Simulation summary

## Li$_3$Ni$_4$Ge$_2$ [P$\bar{3}$m1]
r²SCAN results
mass density: 6.51 g cm⁻³
energy relative to the most stable decomposition products: 26 meV/atom
cohesive energy: 3.74 eV/atom
density of states at the Fermi level: 0.41 per eV per atom

## ordered CdSn$_{0.5}$Si$_{0.5}$P$_2$ [I$\bar{4}$]
r²SCAN results
mass density: 4.42 g cm⁻³
energy relative to the most stable decomposition products: 4 meV/atom
cohesive energy: 3.18 eV/atom

## Pr5GeSi2 [I4/mcm]
r²SCAN results
mass density: 6.28 g cm⁻³
energy relative to the most stable decomposition products: 1 meV/atom
density of states at the Fermi level: 0.62 per eV per atom

## Lu$_2$SiI$_2$ [R$\bar{3}$m]
r²SCAN results
mass density: 6.60 g cm⁻³
energy relative to the most stable decomposition products: -27 meV/atom
cohesive energy: 4.40 eV/atom

## CsGdBeTe3 [Cmcm]
r²SCAN results
mass density: 5.20 g cm⁻³
energy relative to the most stable decomposition products: 22 meV/atom
cohesive energy: 3.78 eV/atom

## BaAuSi [P2$_1$3]
r²SCAN results
mass density: 7.57 g cm⁻³
energy relative to the most stable decomposition products: 13 meV/atom
cohesive energy: 4.07 eV/atom
density of states at the Fermi level: 0.34 per eV per atom

## Sc$_4$Ag$_3$Zn [P4/mmm]
GGA-PBEsol results
mass density: 6.21 g cm⁻³
energy relative to the most stable decomposition products: -1 meV/atom
density of states at the Fermi level: 0.78 per eV per atom

## SrZn$_4$Ge$_2$ [Cmmm]
r²SCAN results
mass density: 6.30 g cm⁻³
energy relative to the most stable decomposition products: 66 meV/atom
cohesive energy: 2.47 eV/atom
density of states at the Fermi level: 0.20 per eV per atom

## ordered Ba$_{0.5}$Sr$_{0.5}$Ga$_2$ [P6/mmm]
r²SCAN results
mass density: 5.12 g cm⁻³
energy relative to the most stable decomposition products: 2 meV/atom
cohesive energy: 3.12 eV/atom
density of states at the Fermi level: 0.50 per eV per atom

## Tb(SH)S [P2$_1$/m]
r²SCAN+rVV10 results
mass density: 4.90 g cm⁻³
energy relative to the most stable decomposition products: 4 meV/atom

## spinel cadmium ferrite
r²SCAN results
mass density: 5.79 g cm⁻³
energy relative to the most stable decomposition products: 46 meV/atom
cohesive energy: 4.63 eV/atom
observed: density = 5.76 g/cm³ (spinel, X-ray density)

## Ba$_2$CaCuV$_2$F$_{14}$ [C2/c]
r²SCAN+U results
mass density: 4.52 g cm⁻³
energy relative to the most stable decomposition products: -5 meV/atom

## Fe4HoGe2 [P42/mnm, tetragonal]
r²SCAN results
mass density: 8.41 g cm⁻³
energy relative to the most stable decomposition products: 65 meV/atom
density of states at the Fermi level: 0.50 per eV per atom

## Al$_4$SiC$_4$ [Pnma]
r²SCAN results
mass density: 3.04 g cm⁻³
energy relative to the most stable decomposition products: 32 meV/atom
cohesive energy: 5.70 eV/atom
observed: Al4SiC4 (hexagonal, P63mc): density = 3.03 g/cm³

## ErAgS$_2$ [I4$_1$md]
HSE06+D3 results
mass density: 6.86 g cm⁻³
energy relative to the most stable decomposition products: 16 meV/atom

## Sc3Mo4 [R-3m]
r²SCAN results
mass density: 6.74 g cm⁻³
energy relative to the most stable decomposition products: 165 meV/atom
density of states at the Fermi level: 1.02 per eV per atom